Calculated properties

Calculations on a neutral Mo vacancy in NbMoN (space group P4/nmm) (24-atom cell, from the pure elements) with PET-MAD-S 1.6 (machine-learned potential) yield a formation energy of 3.16 eV. Calculations on neutral V_In in tetragonal Zr2AgIn (space group I4/mmm, tetragonal) (32-atom simulation cell, with respect to the elemental phases) with r²SCAN yield a formation energy of 2.87 eV. Calculations on a neutral Si vacancy (3-fold site) in Si6C5Ge (space group C222) (48-atom cell, from the pure elements) with SevenNet-0+D3(BJ) (machine-learned potential) yield a formation energy of 0.62 eV. Calculations on a neutral Pt vacancy (site 1 of 4) in Nb2Pt9Au (space group P4/mmm) (24-atom cell, from the pure elements) with GGA-PBEsol yield a formation energy of 1.32 eV. Calculations on neutral B_i in orthorhombic HfRhAs (space group Pnma, orthorhombic) (24-atom simulation cell, with respect to the elemental phases) with MACE-MPA-0 (machine-learned potential) yield a formation energy of 2.03 eV. Calculations on neutral V_Cr in tetragonal Sc2MoCr (space group P4mm, tetragonal) (32-atom simulation cell, with respect to the elemental phases) with r²SCAN+rVV10 yield a formation energy of 1.38 eV. With r²SCAN, we obtain for neutral O_i in triclinic Y3PO3 (space group P-1, triclinic) (28-atom simulation cell, with respect to the elemental phases) a formation energy of -3.07 eV. Calculations on neutral V_Am in tetragonal Am (americium) (space group I4/mmm, tetragonal) (32-atom simulation cell, with respect to the elemental phases) with LDA (remark: doubtful: it includes the strain energy of another functional's geometry) yield a formation energy of 1.10 eV. With GGA-PBEsol, we obtain for neutral Ni_i in rhombohedral WCo4NiSi9 (space group R3m, rhombohedral) (45-atom simulation cell, with respect to the elemental phases) a formation energy of -0.12 eV. With GGA-PBEsol, we obtain for neutral V_As (4-fold site) in monoclinic Al3B3P4As2 (space group Cm, monoclinic) (48-atom simulation cell, with respect to the elemental phases) a formation energy of 0.91 eV. With AM05, we obtain for neutral Ar_i in monoclinic BaH2O7Br2 (space group C2/c, monoclinic) (24-atom simulation cell, with respect to the elemental phases) (remark: doubtful: it includes the strain energy of another functional's geometry) a formation energy of 1.29 eV. Calculations on neutral V_O (site 2 of 5) in monoclinic Cd5B3O9Cl (space group Cm, monoclinic) (36-atom simulation cell, with respect to the elemental phases) with r²SCAN+D4 (remark: doubtful: it includes the strain energy of another functional's geometry) yield a formation energy of 5.08 eV.